Task: estimate the HSE06 result for SrNiCu₂ (R3̄m, No. 166).
Answer: DOS within ~0.2 eV of EF 0.366 states/eV per atom and average Fermi velocity 6.755 10⁵ m/s

Q: What does MS-B86bl give for the (112̄0) MnPtGe surface (P6̄m2, No. 187) (thickness t = 10.6 Å)?
A: The DOS within ~0.2 eV of EF is 0.501 states/eV per atom, the spin polarization around the Fermi energy is -24.86 % and the maximum spin magnetic moment on a single atom is 3.946 μ_B.

Q: What does r²SCAN give for Pd₃Ge₄ (R3̄m, No. 166)?
A: The DOS within ~0.2 eV of EF is 0.371 states/eV per atom.

Task: estimate the r2SCAN-L result for the (001) surface of Ca5Pd2 (C2/c) (11.3 Å film).
Answer: DOS within ~0.2 eV of EF 0.626 states/eV per atom

Task: estimate the BEEF-vdW result for a (010) slab of W₂Ga₂Al₇ (≈12-Å-thick layer with the outermost Ga substituted by Cd, indices in the ordered crystal's lattice basis).
Answer: DOS within ~0.2 eV of EF 0.502 states/eV per atom

Q: What does r²SCAN give for the (110) Mg₄In₃Ga surface (P4/mmm, No. 123) (thickness t = 11.3 Å) (remark: doubtful)?
A: The DOS within ~0.2 eV of EF is 0.495 states/eV per atom.

Q: What does HSE12s give for La2RhSn4 (Amm2)?
A: The DOS within ~0.2 eV of EF is 0.426 states/eV per atom.

Q: What does r²SCAN give for the (111) Ti₆Sn₂O surface (Fm3̄m, No. 225) (thickness t = 19.1 Å)?
A: The DOS within ~0.2 eV of EF is 1.193 states/eV per atom.

Task: estimate the PBEsol+SOC result for the (110) IrCoGe₂ surface (P4/mmm, No. 123) (thickness t = 4.1 Å).
Answer: DOS within ~0.2 eV of EF 0.992 states/eV per atom, maximum spin magnetic moment on a single atom 0.982 μ_B and maximum on-site orbital magnetic moment (absolute value) 0.059 μ_B

Q: What does r²SCAN give for InB2P2As (P3m1)?
A: The DOS within ~0.2 eV of EF is 0.107 states/eV per atom.

Task: estimate the BLYP result for a (001) slab of Y₂PtSi (approximately 7 Å thick, indexed in the unit cell of the ordered structure) (remark: doubtful).
Answer: DOS within ~0.2 eV of EF 0.393 states/eV per atom

Task: estimate the rev-vdW-DF2 result for the (101) CaPd₂Au₄ surface (I4/mmm, No. 139) (thickness t = 4.2 Å) (remark: doubtful).
Answer: DOS within ~0.2 eV of EF 0.428 states/eV per atom

Task: estimate the r²SCAN result for Nb₃Pd₂ (I4/mmm, No. 139).
Answer: DOS within ~0.2 eV of EF 0.764 states/eV per atom

Task: estimate the HSE06 result for W₃Mo₃Al₂ (R32, No. 155).
Answer: DOS within ~0.2 eV of EF 0.368 states/eV per atom

Task: estimate the HSE06 result for a (001) slab of LiYbO₂ (thickness ~7 Å, Y replacing the outermost Yb atoms).
Answer: DOS within ~0.2 eV of EF 0.347 states/eV per atom

Q: What does PBEsol give for the (101) surface of Ta2Nb2Mn (I4/mmm) (12.4 Å film)?
A: The DOS within ~0.2 eV of EF is 0.914 states/eV per atom.

Q: What does HSE12 give for SrCaGa₂ (Amm2, No. 38)?
A: The DOS within ~0.2 eV of EF is 0.347 states/eV per atom and the average Fermi velocity is 6.861 10⁵ m/s.

Q: What does rVV10 give for CaGe₂As₂ (R3̄m, No. 166)?
A: The DOS within ~0.2 eV of EF is 0.052 states/eV per atom, the Hill shear modulus is 31.41 GPa, the Hill Young's modulus EH is 76.22 GPa, the single-crystal elastic constant C11 is 104.5 GPa, the single-crystal elastic constant C12 is 27.90 GPa and the single-crystal elastic constant C13 is 23.37 GPa.

Q: What does PBEsol give for the (110) WPd₄Au surface (Pmmm, No. 47) (thickness t = 4.5 Å) (remark: doubtful: the average over energy may be far from the value at the Fermi level itself, and can even change the other way)?
A: The DOS within ~0.2 eV of EF is 0.647 states/eV per atom.

Task: estimate the r2SCAN+SOC result for La₂Pd₆Al (P3̄m1, No. 164).
Answer: DOS within ~0.2 eV of EF 0.280 states/eV per atom

Task: estimate the HSE06 result for the (100) LaMnRuP₂ surface (I4̄m2, No. 119) (thickness t = 8.0 Å).
Answer: DOS within ~0.2 eV of EF 0.281 states/eV per atom, spin polarization around the Fermi energy 9.13 % and maximum spin magnetic moment on a single atom 3.575 μ_B

Q: What does OFR2 give for a (100) slab of CaZn₂GaSi (approximately 8 Å thick, indexed in the unit cell of the ordered structure) (remark: doubtful)?
A: The DOS within ~0.2 eV of EF is 0.302 states/eV per atom.

Q: What does HSE06 give for the (001) PtAg₈ surface (I4/mmm, No. 139) (thickness t = 8.0 Å) (remark: doubtful)?
A: The DOS within ~0.2 eV of EF is 0.258 states/eV per atom.

Task: estimate the PBEsol result for the (001) surface of Fe2Pd5 (C2/c) (7.0 Å film).
Answer: DOS within ~0.2 eV of EF 0.893 states/eV per atom and spin polarization around the Fermi energy -57.91 %

Task: estimate the HSE06 result for the (100) MnPdP surface (P4/nmm, No. 129) (thickness t = 7.3 Å) (remark: doubtful).
Answer: DOS within ~0.2 eV of EF 0.290 states/eV per atom

Q: What does r²SCAN give for a (100) slab of FeRh₂Ge (approximately 8 Å thick, indexed in the unit cell of the ordered structure)?
A: The DOS within ~0.2 eV of EF is 0.628 states/eV per atom, the spin polarization around the Fermi energy is -31.40 % and the maximum spin magnetic moment on a single atom is 3.525 μ_B.

Q: What does HSE06 give for the (001) Ru₄Ir₄Ni surface (I4/mmm, No. 139) (thickness t = 3.8 Å)?
A: The DOS within ~0.2 eV of EF is 1.213 states/eV per atom.

Task: estimate the LDA result for a 2D form of TaSe₂ (Cmce, No. 64) (2-layer).
Answer: DOS within ~0.2 eV of EF 0.851 states/eV per atom

Q: What does optB88-vdW give for Al₂AsSb (R3̄m, No. 166)?
A: The DOS within ~0.2 eV of EF is 0.369 states/eV per atom and the average Fermi velocity is 8.299 10⁵ m/s.

Q: What does PBEsol give for the (100) TbRh₂Ge₂ surface (I4/mmm, No. 139) (thickness t = 6.1 Å)?
A: The DOS within ~0.2 eV of EF is 1.994 states/eV per atom, the spin polarization around the Fermi energy is -70.77 % and the maximum spin magnetic moment on a single atom is 5.856 μ_B.

Task: estimate the r²SCAN result for a (101̄0) slab of MgZrAl (≈14-Å-thick layer with the outermost Al substituted by Ga, indices in the ordered crystal's lattice basis) (remark: doubtful: the average over energy may be far from the value at the Fermi level itself, and can even change the other way).
Answer: DOS within ~0.2 eV of EF 0.747 states/eV per atom

Q: What does r2SCAN+rVV10 give for the (110) Ti₄MnRh₃ surface (P4/mmm, No. 123) (thickness t = 8.4 Å)?
A: The DOS within ~0.2 eV of EF is 0.751 states/eV per atom.